Formula	Symmetry	Case	Method	Remark	Result
MgAuZn2	I4/mmm	Al substituting for Zn, 1 in 16	hybrid DFT (HSE06)	-	DOS within ~0.4 eV of E$_{F}$ 0.211 states/eV per atom
HfV2B6	P-31m	C substituting for B, 1 in 18	TM	doubtful: it includes the strain energy of another functional's geometry	energy of substitution 1.89 eV
monoclinic Na$_{5}$HCl$_{2}$F$_{2}$	C2/m, #12	-	DFT (PBEsol)	doubtful	directionally averaged hole effective mass (harmonic mean) 4.020 m_0
triclinic Ti-Ni compound Ti$_{13}$Ni$_{2}$	P$\bar{1}$, #2	Mo substitutional on Ti (next to 3 Ni and 11 Ti), 3.85% Mo-doped	MS-B86bl	-	DOS within ~0.4 eV of E$_{F}$ 1.209 states/eV per atom
monoclinic Ti-Nb-Mo-Fe compound Ti$_{4}$Nb$_{3}$MoFe$_{4}$	P2/m, #10	-	DFT (PBEsol)	-	DOS within ~0.4 eV of E$_{F}$ 0.998 states/eV per atom
(11$\bar{2}$0)-oriented trigonal zirconium niobium aluminum carbide ZrNb$_{3}$Al$_{2}$C$_{2}$ surface	P3m1, #156	6.3 Å thick layer	DFT (PBEsol)	-	DOS within ~0.2 eV of E$_{F}$ 0.720 states/eV per atom
trigonal zirconium telluride Zr$_{5}$Te$_{6}$	P$\bar{3}$m1, #164	-	hybrid DFT (HSE06)	-	heat of formation -1.06 eV atom⁻¹
monoclinic Bi$_{2}$Si$_{2}$O$_{7}$	C2/m, #12	Ge substitutional on Si, on 1 of 6 sublattice sites	SCAN	doubtful: it includes the strain energy of another functional's geometry	energy of substitution 3.95 eV
(100)-oriented tetragonal nickel gallium antimonide Ni$_{5}$Ga$_{2}$Sb surface	I4/mmm, #139	3.7 Å thick layer	hybrid DFT (HSE06)	-	theoretical electronic band gap 0.00 eV
Si7C3	Cm	Bi substituting for Si (site 4 of 7), 1 in 21	r2SCAN+D3(BJ)-ATM	doubtful: it includes the strain energy of another functional's geometry	energy of substitution 2.11 eV
tetragonal Mg-Rh-Al compound MgRh$_{4}$Al$_{3}$	P4/mmm, #123	neutral interstitial He atom, 32-atom cell, μ$_{i}$ = μ$_{i}$(pure element)	DFT (PBEsol)	-	defect formation energy 4.93 eV
Rh5Cu	C2/m	(100) surface, 11.9 Å film	MACE-MPA-0 (machine-learned potential)	-	surface energy per unit area 2.57 J m-2
Ca3NiAl3Si2	P-62m	-	DFT (PBEsol)	-	bulk modulus B 74 GPa
(100)-oriented tetragonal strontium calcium germanide SrCaGe surface	P4/nmm, #129	17.1 Å thick layer	LAK	-	E$_{vac}$ − E$_{VBM}$ 2.97 eV
trigonal palladium silicide (Pd$_{2}$Si)	P31m, #157	-	DFT-LDA	-	DOS within ~0.4 eV of E$_{F}$ 0.229 states/eV per atom
In4Al4As5Sb3	Cm	Si substituting for Al (site 1 of 4), 25% Si	DFT (r2SCAN)	-	unit cell dimension a 27.65 angstrom; b lattice parameter 4.426 angstrom; lattice parameter c 7.293 angstrom; ⟨d$_{NN}$⟩ (dopant site, 4-fold coordination) 2.478 angstrom; relative change in mean atomic volume -0.321 %